Hf2CTe2 [I4/mmm] was studied in r2SCAN+rVV10 (remark: doubtful: it includes the strain energy of another functional's geometry), where its formation energy per atom equals -0.65 eV atom⁻¹.
CdSn3S4 [P4mm] was studied in LDA, where its formation energy per atom equals -0.32 eV atom⁻¹.